With Tersoff (force field), we obtain for the (100) surface of GaAs (P42/mnm) (17.3 Å film) a surface energy of 0.65 J/m². Experimentally, GaAs (F-43m) has a surface energy of 0.76 J/m² ((110) face, fracture surface energy).

With vdW-DF, we obtain for Co2AgCu(100) surface (No. 139) (5.3-Å-thick slab) (remark: doubtful: it includes the strain energy of another functional's geometry) a surface energy of 1.50 J/m².

Calculations on MgYScAl(110) surface (No. 216) (7.5-Å-thick slab) with LDA (remark: doubtful: it includes the strain energy of another functional's geometry) yield a surface energy of 1.36 J/m².

Calculations on Co5NiGa6(010) surface (No. 65) (12.0-Å-thick slab) with r²SCAN (remark: doubtful: it includes the strain energy of another functional's geometry) yield a surface energy of 1.56 J/m².

Calculations on NaO2Cl(010) surface (No. 15) (12.9-Å-thick slab) with PBEsol yield a surface energy of 0.20 J/m².

With HSE06, we obtain for NbRuAu(100) surface (No. 63) (7.6-Å-thick slab) (remark: doubtful: it includes the strain energy of another functional's geometry) a surface energy of 2.27 J/m².

Calculations on Ti5In2Bi(100) surface (No. 139) (10.4-Å-thick slab) with HISS (remark: doubtful: it includes the strain energy of another functional's geometry) yield a surface energy of 1.53 J/m².

Calculations on In2BiTe(001) surface (No. 63) (12.4-Å-thick slab) with PET-OMat-S (machine-learned potential) yield a surface energy of 0.12 J/m².